1. CaCoS2O8 [C2/m, #12], neutral oxygen vacancy (V_O) (site 2 of 3), 36-atom supercell: r²SCAN mean outward NN displacement Δr around the defect -0.164 Å, maximum host-atom displacement 0.297 Å
2. Cd5Zn2S7 [Cm, #8], neutral zinc vacancy (V_Zn) (site 2 of 2), 28-atom supercell: r²SCAN mean outward NN displacement Δr around the defect 0.043 Å, maximum host-atom displacement 0.186 Å
3. ordered Ba0.5Sr0.5Ge [Pmc21, #26], neutral barium vacancy (V_Ba), 32-atom supercell: r²SCAN (remark: doubtful: the result may have an error that comes from the set-up or the analysis) mean outward NN displacement Δr around the defect -0.047 Å
4. B4P2AsSb [P-4m2, #115], neutral phosphorus vacancy (V_P), 32-atom supercell: r²SCAN (remark: doubtful: the cell, or its vacuum, may be too small for this result) mean outward NN displacement Δr around the defect 0.895 Å, maximum host-atom displacement 0.923 Å
5. ordered In0.75Ga0.25Sb [I-42m, #121], neutral gallium vacancy (V_Ga), 40-atom supercell: r²SCAN mean outward NN displacement Δr around the defect -0.306 Å, maximum host-atom displacement 0.307 Å
6. W5MoAl2 [P-4m2], neutral Al vacancy, 32-atom cell: r²SCAN mean outward NN displacement Δr around the defect -0.046 Å, maximum host-atom displacement 0.051 Å
7. Ba2SrCa [F-43m], neutral Ba-on-Ca antisite, 32-atom cell: r²SCAN mean outward NN displacement Δr around the defect 0.069 Å, maximum host-atom displacement 0.074 Å
8. VCoPtPd [I-4m2, #119], neutral cobalt vacancy (Vac_Co), 32-atom supercell: r²SCAN (remark: doubtful) mean outward NN displacement Δr around the defect -0.006 Å, maximum host-atom displacement 0.022 Å